* C19H13BF2N2O2 [Cc]: r2SCAN with spin–orbit coupling spin-orbit-induced spin splitting in the valence band 0.00 meV, spin-orbit-induced spin splitting in the conduction band 0.00 meV
* Ba2NF [P-3m1]: r2SCAN with spin–orbit coupling spin-orbit-induced spin splitting in the valence band 0.00 meV, VB spin-splitting coefficient α 0.00 eV Å, spin-orbit-induced spin splitting in the conduction band 0.00 meV, coefficient α of the linear-in-k spin splitting in the conduction band 0.00 eV Å